Computed values

Compound  Symmetry  System  Theory  Remark  Result
KAsF6  R-3  uniaxial [0001] strain of +1.5%  DFT (LDA)  -  strain-induced change in total energy 0.621 meV/atom; uniaxial tensile stress (negative in compression) 1.014 GPa
In2AlBN4  I-4  uniaxial [110] strain of +2%  DFT-r2SCAN  -  strain-induced change in total energy 3.481 meV/atom; uniaxial tensile stress (negative in compression) 5.061 GPa
MgZn3O4  I-42m  uniaxial [100] strain of +0.5%  rigid-ion Morse (force field)  -  strain-induced change in total energy 0.040 meV/atom; uniaxial tensile stress (negative in compression) 0.216 GPa
Sb2Se2Te  R3m  [0001] axis strained by -3%, remaining dimensions unchanged  rVV10  -  strain-induced change in total energy 4.496 meV/atom; uniaxial tensile stress (negative in compression) -1.694 GPa
A15 Ta3Sn  -  [111] axis strained by -1.5%, remaining dimensions unchanged  DFT-PBEsol  doubtful: a reported test of magnetic order or of stability may not show what is said of it  strain-induced change in total energy 1.614 meV/atom; uniaxial tensile stress (negative in compression) -2.553 GPa
RbIn2TlSe4  P-6m2  under biaxial strain of +2% in the (10-10) plane  DFT-PBEsol  -  strain-induced change in total energy 4.653 meV/atom; average in-plane stress (tensile positive) 1.342 GPa
beta-TaNO  -  under biaxial strain of +2% in the (001) plane, other dimensions fixed  DFT-r2SCAN  -  strain-induced change in total energy 17.95 meV/atom; average in-plane stress (tensile positive) 12.80 GPa
NaYAs2O7  C2  [100] axis strained by +2%, remaining dimensions unchanged  DFT-PBEsol  -  strain-induced change in total energy 2.002 meV/atom; uniaxial tensile stress (negative in compression) 2.203 GPa
ZrSiO4  I4_1/amd  under biaxial strain of +1.5% in the (110) plane  SevenNet-l3i5 (machine-learned potential)  -  strain-induced change in total energy 4.537 meV/atom; average in-plane stress (tensile positive) 4.269 GPa
CdIr2Sn2  P-3m1  under biaxial strain of +2% in the (0001) plane  DFT-r2SCAN  doubtful  strain-induced change in total energy 9.580 meV/atom
chalcopyrite CuBS2  -  uniaxial [001] strain of +1.5%  DFT-PBEsol  -  strain-induced change in total energy 1.094 meV/atom; uniaxial tensile stress (negative in compression) 1.764 GPa
PbGe8Si3  P3m1  under +2.25% shear between [1-100] and [11-20]  vdW-DF  -  strain-induced change in total energy 1.297 meV/atom; shearing stress 0.718 GPa
RbCa2Cl5  Immm  under +3.6% shear between [010] and [100]  DFT-r2SCAN  -  strain-induced change in total energy 0.882 meV/atom; shearing stress 0.289 GPa
wurtzite GaP  P63mc  +3% biaxial strain in the (11-20) plane, other dimensions held  PET-MAD-S 1.6 (machine-learned potential)  -  strain-induced change in total energy 21.15 meV/atom; average in-plane stress (tensile positive) 5.243 GPa
Si7C  Pmm2  [100] axis strained by -2.4%, remaining dimensions unchanged  DFT-r2SCAN  -  strain-induced change in total energy 6.028 meV/atom; uniaxial tensile stress (negative in compression) -4.757 GPa
GaAl2As3  I-4m2  under biaxial strain of +2.4% in the (110) plane, other dimensions fixed  PET-OMAD-S (machine-learned potential)  -  strain-induced change in total energy 11.46 meV/atom; average in-plane stress (tensile positive) 3.192 GPa
CaO  -  under +3.6% shear between [110] and [001]  PET-OMat-S+D3(BJ) (machine-learned potential)  -  strain-induced change in total energy 3.985 meV/atom; shearing stress 2.579 GPa
Ru2Al3  I4/mmm  uniaxial [100] strain of +2%  PET-OMat-S (machine-learned potential)  -  strain-induced change in total energy 3.472 meV/atom; uniaxial tensile stress (negative in compression) 4.056 GPa
BeCdSe2  Cm  under biaxial strain of -2.25% in the (010) plane, other dimensions fixed  DFT-r2SCAN  doubtful: two programs disagree under PBEsol  strain-induced change in total energy 11.57 meV/atom
Li2Ga2Se3Te  C2  under biaxial strain of -1% in the (010) plane  DFT-r2SCAN  -  strain-induced change in total energy 0.898 meV/atom; average in-plane stress (tensile positive) -0.590 GPa
InGaZnO4  R3m  uniaxial [0001] strain of -2%  r2SCAN+D4  -  strain-induced change in total energy 2.804 meV/atom; uniaxial tensile stress (negative in compression) -3.831 GPa
BrCl  Cmcm  under biaxial strain of +0.5% in the (100) plane  PBEsol+D4  doubtful: it relaxed to a cell whose proportions differ from the given one's by over 8%  strain-induced change in total energy 0.142 meV/atom; average in-plane stress (tensile positive) 0.165 GPa
Cu2CrS4  P-42m  under biaxial strain of -2% in the (001) plane  DFT (LDA)  -  strain-induced change in total energy 7.558 meV/atom; average in-plane stress (tensile positive) -3.148 GPa
Cd4ZnSeTe4  I-4m2  under biaxial strain of -1.5% in the (001) plane  DFT-PBEsol  -  strain-induced change in total energy 2.066 meV/atom; average in-plane stress (tensile positive) -0.707 GPa